{"compound": "precursor complex for the gas-phase Al(CH3)2Cl + GeH2 → Al(GeH2CH3)(CH3)Cl insertion", "system": "singlet state", "method": "ωB97X-D3(BJ)", "aluminum–carbon distance for the bond that the reaction cleaves [Å]": 1.95, "Mayer bond order of the reaction's scissile Al–C bond": 1.09, "Al-Ge internuclear distance for the bond formed in going from reactants to products [Å]": 2.46, "aluminum-germanium bond order from Mayer analysis for the bond that the reaction forms": 0.69, "Ge-C internuclear distance for the bond formed in going from reactants to products [Å]": 3.73, "germanium-carbon bond order from Mayer analysis for the bond that the reaction forms": 0.00}